We ran PBE on a Li_i[0] center in lithium niobite (LiNbO2) (under +1% of biaxial strain in the (0001) plane, 32-atom cell, from the pure elements) and found that its energy of formation is 2.60 eV.

When the (111) surface plane of nickel (Ni) (12.2 Å film) is calculated with PBE, the average nearest-neighbor distance is 2.472 Å, the film thickness t from the outermost nuclear positions is 10.10 Å and the shortest interatomic distance is 2.465 Å.

When a neutral Hg vacancy (site 2 of 3) in CdHgS2 in P3m1 (36-atom cell, from the pure elements) is calculated with MACE-MPA-0+D3(BJ) (machine-learned potential), the energy of formation is 2.05 eV.

When a (110) film of SrCa2F6 (about 10 Å thick ({111} on the underlying cubic axes)) is calculated with PBEsol, the calculated energy band gap is 6.50 eV.

We ran vdW-DF-cx on a Bi_Pb center in pre-perovskite lead titanate (1 in 8) (remark: doubtful) and found that its net spin magnetic moment per cell is 0.006 Bohr magnetons and its highest spin magnetic moment among all atomic sites is 0.001 Bohr magnetons.

When lithium thiogallate (LiGaS2) in No. 33 is calculated with r²SCAN (remark: doubtful: it includes the strain energy of another functional's geometry), the ΔE_f is -1.21 eV/atom.

We ran PBE on a sheet of ordered Mo0.75W0.25S2 (remark: doubtful: it includes the strain energy of another functional's geometry) and found that its alloy formation energy referenced to the corresponding MoS2 and WS2 sheets is -1.731 meV/atom.

When the (110) surface plane of CsKSe in No. 216 (14.2 Å film) is calculated with SevenNet-0 (machine-learned potential), the specific surface energy is 0.15 J/m^2.

We ran LDA on ordered InTe0.25Se0.375S0.375 in No. 156 and found that its cell volume per atom is 28.3 Å³ per atom.

We ran r²SCAN on gold (Au) and found that its electronic density of states near the Fermi level (within about 0.2 eV) is 0.273 states/eV per atom and its mean Fermi velocity ⟨v_F⟩ is 14.23 10⁵ m/s.

We ran PET-MAD-S 1.6 (machine-learned potential) on HfZr4TaNbN7 in Cm and found that its ΔE_f is -1.71 eV/atom.

We ran PBE on the (11-20) surface plane of CoNiSi4 in No. 166 (5.7 Å film) (remark: doubtful) and found that its electronic density of states near the Fermi level (within about 0.2 eV) is 0.584 states/eV per atom.

When the (001) surface plane of scheelite-type silver perrhenate (8.5 Å film) is calculated with r²SCAN, the electron affinity is 5.17 eV.

We ran PET-OMat-S+D3(BJ) (machine-learned potential) on CsPbBr2Cl in P4/mmm (remark: doubtful: the cell and its end members may not have kept one structure) and found that its mixing enthalpy with respect to Pm-3m CsPbBr3 and Pm-3m CsPbCl3 is 1.306 meV/atom.

We ran LDA on a sheet of Bi3SbSe3Te3 and found that its valence band maximum below the vacuum level is 5.61 eV.

We ran PBE on ordered In0.5Al0.375Ga0.125P0.75As0.25 in No. 6 and found that its ΔE_f is -0.35 eV/atom.

We ran PBEsol on GaAl2 in No. 164 and found that its a-axis length is 2.883 Å and its cell length c is 6.940 Å.

When the (110) surface plane of zinc-blende cadmium oxide (9.0 Å film) is calculated with PBEsol, the valence band maximum below the vacuum level is 5.71 eV.

When ordered Sc0.5Al0.5N in No. 115 is calculated with r2SCANh, the calculated energy band gap is 3.32 eV.

We ran GFN1-xTB (tight binding) on ordered Sn0.1Ge0.1Si0.8C in No. 21 and found that its cell volume per atom is 11.5 Å³ per atom.

We ran SevenNet-0 (machine-learned potential) on ordered Ta0.5Nb1.5O5 in No. 6 and found that its ΔE_f is -2.60 eV/atom.

When SnO2 (P42/mnm) is measured, the electron affinity is 4.8 eV. We ran HSE06@PBE on the (100) surface plane of rutile tin dioxide (9.5 Å film) and found that its electron affinity is 6.25 eV.

We ran PET-OMAD-S+D3(BJ) (machine-learned potential) on ordered Zn0.5Cd0.25Hg0.25Se in No. 111 and found that its speed of sound (shear waves, polycrystal) is 1.759 km/s and its Debye temperature derived from elastic moduli is 203.1 K.

When the (100) surface plane of orthorhombic ruthenium diboride (5.7 Å film) is calculated with r²SCAN, the work function Φ is 5.07 eV.

When the (100) surface of KCu3S2 in C2/m (13.2 Å film) is calculated with PBEsol, the average nearest-neighbor distance is 2.343 Å, the film thickness t from the outermost nuclear positions is 12.50 Å and the shortest interatomic distance is 2.113 Å.

We ran HSE06+D3(BJ)-ATM on the (11-20) surface plane of ordered Mg0.75Zn0.25O in No. 166 (4.5 Å film) and found that its valence band maximum below the vacuum level is 5.13 eV.

When ordered Mg0.5Cd0.5Al0.5In1.5S4 in No. 160 is calculated with PBE, the mixing enthalpy with respect to F-43m MgCdIn4S8 and F-43m MgCdAl4S8 is 13.17 meV/atom.

When the (100) surface plane of MgAlB4 in No. 71 (6.1 Å film) is calculated with PBEsol, the specific surface energy is 2.72 J/m^2.

When the (001) surface plane of HfZr2N3 in No. 71 (9.6 Å film) is calculated with PET-OMat-S (machine-learned potential), the specific surface energy is 2.13 J/m^2.

We ran PBE0 on a neutral Al-on-As antisite (site 2 of 4) in AlGa5As6 in Cm (36-atom cell) and found that its net spin magnetic moment per cell is 2 Bohr magnetons and its highest spin magnetic moment among all atomic sites is 0.137 Bohr magnetons.

We ran HSE06@PBE on a Se_Pt[0] center (site 2 of 2) in PtPdSe2S2 in No. 2 (24-atom cell) and found that its calculated widest gap in the density of states around E_F is 0.872 eV and its calculated electronic gap between occupied and empty levels is 0.872 eV.

We ran PBEsol on a Sn_Ga[0] center in CdGa2SnO6 in No. 164 (30-atom cell, from the pure elements) and found that its energy of formation is 1.30 eV.